DFT results

formula & space group & measured & functional & result \\
\hline
lead hydroxychloride & C2/m, monoclinic & - & r²SCAN+rVV10 shifted to the HSE06 gap & refractive index at long wavelengths 2.09; electronic permittivity 4.36; refractive index at 589 nm 2.16; birefringence at long wavelengths 0.145; birefringence at 589 nm 0.173; Abbe number 21 \\
IrSrNaH6 & F-43m, cubic & - & r²SCAN shifted to the HSE06 gap & refractive index at long wavelengths 1.90; electronic permittivity 3.60; refractive index at 589 nm 1.94; Abbe number 32; onset of direct absorption at 1 per μm 5.15 eV; calculated onset above band gap 0.40 eV \\
CoNiMg6O8 & P4/mmm, tetragonal & - & r²SCAN+U shifted to the HSE06 gap & refractive index at long wavelengths 1.81; electronic permittivity 3.26; refractive index at 589 nm 1.83; birefringence at long wavelengths 0.030; birefringence at 589 nm 0.037; Abbe number 43 \\
ZrY2Se5 & Cmcm, orthorhombic & - & r²SCAN+rVV10 shifted to the HSE06 gap & refractive index at long wavelengths 2.63; electronic permittivity 6.90; refractive index at 589 nm 3.07; birefringence at long wavelengths 0.151; birefringence at 589 nm 0.340; onset of direct absorption at 1 per μm 2.15 eV \\
ReAg3Cl7 & Cm, monoclinic & - & r²SCAN+rVV10 shifted to the HSE06 gap & refractive index at long wavelengths 2.05; electronic permittivity 4.20; refractive index at 589 nm 2.15; birefringence at long wavelengths 0.086; birefringence at 589 nm 0.098; Abbe number 9.5 \\
antimony trifluoride & Pnma, orthorhombic & SbF3 (Ama2): refractive index = 1.667 (at 589 nm, greatest principal value) & r²SCAN+rVV10 shifted to the HSE06 gap & refractive index at long wavelengths 1.70; electronic permittivity 2.90; refractive index at 589 nm 1.73; birefringence at long wavelengths 0.083; birefringence at 589 nm 0.094; Abbe number 37 \\
MgBaSi & Pnma, orthorhombic & - & r²SCAN shifted to the HSE06 gap & refractive index at long wavelengths 4.53; electronic permittivity 20.5; refractive index at 589 nm 4.07; birefringence at long wavelengths 0.417; birefringence at 589 nm 0.518; onset of direct absorption at 1 per μm 0.41 eV \\
UTe2Br2 & P-1, triclinic & - & r²SCAN+rVV10 shifted to the HSE06 gap & refractive index at long wavelengths 2.58; electronic permittivity 6.67; refractive index at 589 nm 2.85; birefringence at long wavelengths 0.237; birefringence at 589 nm 0.687; onset of direct absorption at 1 per μm 1.53 eV \\
FeBiSbO6 & P-3, trigonal & - & r²SCAN+U shifted to the HSE06 gap & refractive index at long wavelengths 2.70; electronic permittivity 7.32; refractive index at 589 nm 1.64; birefringence at long wavelengths 0.112; birefringence at 589 nm 0.098; onset of direct absorption at 1 per μm 1.47 eV \\
PdNa6P2 & R-3m, rhombohedral & - & r²SCAN shifted to the HSE06 gap & refractive index at long wavelengths 2.79; electronic permittivity 7.77; refractive index at 589 nm 3.50; birefringence at long wavelengths 0.535; birefringence at 589 nm 1.387; onset of direct absorption at 1 per μm 1.27 eV \\
BiSnSr2P & P2_1/m, monoclinic & - & r²SCAN+rVV10 shifted to the HSE06 gap & refractive index at long wavelengths 3.40; electronic permittivity 11.6; refractive index at 589 nm 4.32; birefringence at long wavelengths 0.741; birefringence at 589 nm 1.252; onset of direct absorption at 1 per μm 1.03 eV \\
Bi3SBr7 & P3m1 & - & r²SCAN+rVV10 shifted to the HSE06 gap & refractive index at long wavelengths 2.41; electronic permittivity 5.79; refractive index at 589 nm 2.58; birefringence at long wavelengths 0.092; birefringence at 589 nm 0.117; Abbe number 10 \\